We ran DFT (r2SCAN) on a sheet of TaS2 (two layers, turned 180°, S over a hollow) and found that its density of states within about 0.2 eV of the Fermi level is 0.722 states/eV per atom.
We ran DFT-PBE on an ultrathin sheet of HfSTe (2L, θ = 180°, Te atop S) and found that its density of states within about 0.2 eV of the Fermi level is 0.164 states/eV per atom.
We ran DFT (LDA) on an ultrathin sheet of NbS2 (2L, θ = 180°, S-over-hollow registry) and found that its density of states within about 0.2 eV of the Fermi level is 0.800 states/eV per atom and its binding energy of the two layers is 0.334 J/m².
We ran DFT-PBE on an ultrathin sheet of TiSe2 (bilayer, parallel stacking, Se over Ti) and found that its density of states within about 0.2 eV of the Fermi level is 0.289 states/eV per atom.